First-principles data

According to r2SCAN molecular dynamics, a recoiling N atom in AlN (P63mc) (wurtzite structure, bonded to 4 Al, 192-atom cell at 0 K, kicked about 3° off the line of one of its bonds, away from that neighbour, 68° from pointing at a bonded neighbour, 106° from the c axis, on a line that passes 1.4 Å from the N atom 4.1 Å ahead) (remark: not checked against measurements; from the kinematics of one head-on collision with a free atom) has a kinematic threshold energy E_th of incident H ions for any lasting lattice damage of 86.2 eV, a kinematic threshold energy E_th of incident He ions for any lasting lattice damage of 31.2 eV, a kinematic threshold energy E_th of incident B ions for any lasting lattice damage of 22.0 eV, a kinematic threshold energy E_th of incident F ions for any lasting lattice damage of 22.1 eV, a kinematic threshold energy E_th of incident Ar ions for any lasting lattice damage of 28.1 eV and a kinematic threshold energy E_th of incident As ions for any lasting lattice damage of 40.7 eV.